Simulation summary

aqueous [CeCl2(OH)(H2O)4]⁺, pentagonal bipyramidal, singlet
functional: ωB97M-V/SMD//B3LYP-D4 with no outer waters
IAO partial charge of Ce: 1.21 e
average Cl ligand charge (IAO): -0.44 e
hydroxo ligand charge q(OH) from IAO population analysis: -0.18 e
mean IAO fragment charge per aquo ligand: 0.21 e
most positive H atomic charge (IAO): 0.438 e